Calculated properties

According to DFT-PBE, the (010) surface of M-YTaO4 (C2/c) (11.1 Å film) has a VBM depth below vacuum of 7.07 eV.
According to DFT (LDA), the (11-20) surface of ZnSiN2 (P3m1) (9.2 Å film) has a VBM depth below vacuum of 5.49 eV.
According to PBE0@PBE, the (100) surface of orthorhombic MgSiN2 (Pna21) (13.2 Å film) has a VBM depth below vacuum of 6.12 eV.
According to DFT-HSE06, the (001) surface of monoclinic hafnium titanate (HfTiO<sub>4</sub>) (P2/c) (film thickness 7.7 Å) has a VBM depth below vacuum of 7.10 eV.
At the DFT-PBEsol level, a (110)-cut slab of indium antimonide (InSb) (thickness ≈ 9 Å) shows a VBM depth below vacuum of 4.55 eV.
At the HSE06@PBE level, a freestanding sheet of monoclinic Zr<sub>2</sub>HfSe<sub>6</sub> (C2/m) (2-layer stack) shows a VBM depth below vacuum of 5.89 eV.
According to DFT (LDA), the (11-20) surface of rhombohedral Pb<sub>2</sub>SeTe (R-3m) (film thickness 4.4 Å) has a VBM depth below vacuum of 4.92 eV.
According to DFT-PBE, the (11-20) surface of InGaSb2 (P3m1) (6.7 Å film) has a VBM depth below vacuum of 4.86 eV.
At the PBE0@PBE level, the (11-20) surface of CuPt-ordered Ga<sub>2</sub>PAs (film thickness 7.8 Å) shows a VBM depth below vacuum of 5.86 eV.
According to revPBE, a freestanding sheet of tungsten ditelluride (WTe<sub>2</sub>) (at an in-plane biaxial strain of -0.75%) has a VBM depth below vacuum of 4.55 eV.
According to PBE+D3(BJ), the (001) surface of cubic sodium thiophosphate (film thickness 6.9 Å) has a VBM depth below vacuum of 5.96 eV.
At the PBE+D3(BJ) level, the (101) surface of LaBiOSe2 (P4/nmm) (7.9 Å film) shows a VBM depth below vacuum of 4.21 eV.